Calculated properties

When Pt₅Au [Cmmm, No. 65] is calculated with LDA, the near-Fermi-level density of states (DOS, window half-width ≈ 0.2 eV) is 1.423 states/eV per atom.

When Zn2GaAl [C2/m] (-2.4% biaxial strain in the (001) plane) is calculated with PBEsol (remark: doubtful), the strain energy per atom is 10.23 meV atom⁻¹.

We ran PET-MAD-S 1.6 (machine-learned potential) on Pb₂CdHgSe₄ [P3m1, No. 156] (remark: without LO-TO splitting) and found that its highest phonon wavenumber at q = 0 (without LO–TO splitting) is 178 cm^-1.

We ran SOGGA11 on Ti₅Ta₄Co [P4/mmm, No. 123] and found that its calculated band gap is 0.00 eV.

When IrAg₇ [Fm3̄m, No. 225] (under 12 GPa) is calculated with HSE06, the calculated band gap is 0.00 eV.

We ran r2SCAN on SrW₂Se₆ [C2/m, No. 12] and found that its formation energy per atom is -0.72 eV per atom.

In experiments on AgSbS2 (phase not stated), the formation enthalpy is -103 kJ/mol (298 K, EMF). When AgSbS2 [Pma2] is calculated with r²SCAN+rVV10 (remark: doubtful: it includes the strain energy of another functional's geometry), the formation energy per atom is -0.26 eV per atom.

When NbMoAlC [P3̄m1, No. 164] is calculated with rev-vdW-DF2, the near-Fermi-level density of states (DOS, window half-width ≈ 0.2 eV) is 0.392 states/eV per atom.

We ran rigid-ion Morse (force field) on Mg4TiSnO8 [P-1] and found that its lowest q = 0 optical phonon frequency ν_opt (minus sign if imaginary) is 58.38 cm^-1.

When KIBr2 [R-3m] is calculated with HSE06, the volume per atom is 50.1 Å3/atom.

When NTe [Cmcm] (started as P21/c) is calculated with SCAN+rVV10, the volume per atom is 18.6 Å3/atom.

We ran r2SCAN on Ba4Hf3S10 [I4/mmm] (+1.2% shear strain between [100] and [001]) and found that its strain energy per atom is 0.336 meV atom⁻¹ and its σ_shear is 0.344 GPa.

When MnFeCo3Ni3 [Cccm] (+2% biaxial strain in the (001) plane, other dimensions held) is calculated with HSE06, the calculated band gap is 0.00 eV.

We ran RS-DDH on Ti₄Co₃IrBi₄ [P4̄3m, No. 215] and found that its absorption edge at α = 10 μm⁻¹ is 1.690 eV, its reflectance R at λ = 589 nm is 61.19 %, its 589 nm refractive index is 5.945, its optical constant k at λ = 589 nm is 3.612, its 193 nm refractive index is 1.587 and its optical constant k at λ = 193 nm is 2.212.

When Mn2Fe2CoNi3 [Fmmm] is calculated with HSEsol, the calculated band gap is 0.00 eV.

We ran HSE06 on CaCu [Pm3̄m, No. 221] and found that its formation energy per atom is -0.01 eV per atom.